Computed values

According to r2SCAN, the 189Os Mössbauer resonance in Cs2RbOsO4 (space group #5) has a quadrupole coupling (Os) of 33.63 mm/s, a field gradient Vzz (Os) of 47.2 ×10²¹ V/m² and a field gradient's asymmetry (Os) of 0.99.

According to r2SCAN, ordered Rb0.5Na0.5Hg2 (space group #191) has a field gradient Vzz (Hg) of 16.8 ×10²¹ V/m², a field gradient's asymmetry (Hg) of 0.00, a quadrupole coupling size (Hg) of 157 MHz and a highest NQR line (Hg) of 78.7 MHz.

At the HSE06 + spin-orbit coupling level, electrons in Ca3Al2Si2 (space group Immm) shows a highest power factor over relaxation time (900 K) of 0.070 ×10¹⁰ W/(m K² s).

At the r2SCAN level, SrAu2Al2 (space group #139) shows a quadrupole coupling size (Au) of 12.1 MHz and a highest NQR line (Au) of 6.06 MHz.

According to r²SCAN+rVV10, monolayer tin selenide on a tungsten(110) electrode (remark: the sheet didn't stay whole) has a spacing of 2.154 Å.

According to r²SCAN + spin-orbit coupling, FeNi5Pt2 (space group #139) has an orbital moments (spins along c, Fe) of 0.048 μB, an orbital moments (spins along c, Pt) of 0.063 μB, an orbital moments (spins along a, Fe) of 0.049 μB and an orbital moments (spins along a, Pt) of 0.083 μB.

According to r²SCAN + spin-orbit coupling, Hf5FeCo4 (space group #123) has an orbital moments (spins along c, Fe) of 0.026 μB and an orbital moments (spins along [110], Fe) of 0.026 μB.

According to r2SCAN, Li2HgGeO4 (space group I-42m) has a quadrupole coupling size (Hg) of 205 MHz, a highest NQR line (Hg) of 102 MHz, a field gradient Vzz (Ge) of -0.85 ×10²¹ V/m², a quadrupole coupling size (Ge) of 4.02 MHz and a highest NQR line (Ge) of 0.670 MHz.

At the r²SCAN+rVV10 level, a CuAl(10-1) (C2/m)/boron carbide (010) (Cm) junction shows an interface dipole of -0.24 eV.

At the r²SCAN+rVV10 level, Ba2IrGa2 (space group R-3m) shows an electrons per atom (filled shells, Ba 5p) of 6.0, a band centre from the Fermi level (filled shells, Ba 5p) of -14.13 eV, an electrons per atom (filled shells, Ir 5d) of 8.2, a band centre from the Fermi level (filled shells, Ir 5d) of -2.47 eV, an electrons per atom (filled shells, Ga 4s) of 1.3 and a band centre from the Fermi level (filled shells, Ga 4s) of -6.42 eV.

At the r²SCAN+rVV10 level, HgCd2S3 (space group #36) shows a rms displacement along one axis at 0 K (Hg) of 0.048 Å, a rms displacement along one axis at 0 K (Cd) of 0.048 Å and a rms displacement along one axis at 0 K (S) of 0.054 Å.

At the DD-RSH-CAM level, Ti(Al) in zinc-blende aluminum phosphide shows a zero phonon line (electron capture at charge +1) of 1.58 eV, a relaxation energy (electron capture at charge +1) of 0.25 eV, a mean phonon energy (electron capture at charge +1) of 49 meV, an emission peak if radiative (electron capture at charge +1) of 1.33 eV and an emission width at 300 K (electron capture at charge +1) of 0.30 eV.

At the r²SCAN with HSE06 band edges level, Ba(K) in KNaLaNbO5 (space group #129) (in the growth that favours it most) (remark: further charges may be stable) shows a formation energy with Fermi level at valence band top (charge 0) of 0.59 eV.

At the r²SCAN+rVV10 with HSE06 band edges level, the Bi2GeTe4(0001) (R-3m)/barium peroxide (001) (I4/mmm) interface (remark: this method missed its lab check) shows a conduction offset (film less substrate) of -3.12 eV.

According to r²SCAN + spin-orbit coupling, Zr5Co4Pt (space group #123) has a magnetic anisotropy constant of -0.35 MJ/m³ and a magnetic anisotropy energy of -0.092 meV per magnetic atom.

According to r2SCAN, BaAg2SiS4 (space group #23) has a rms displacement at 298 K (Si, a) of 0.091 Å, a rms displacement at 298 K (Si, b) of 0.095 Å, a rms displacement at 298 K (Si, c) of 0.100 Å, a rms displacement at 298 K (S, a) of 0.103 Å, a rms displacement at 298 K (S, b) of 0.108 Å and a rms displacement at 298 K (S, c) of 0.119 Å.